Computed values

Ag₂InSnSb₂ in Cm
functional: r2SCAN-L
remark: doubtful
energy of mixing from AgInSb and AgSnSb in the Ima2 structure: -1.769 meV/atom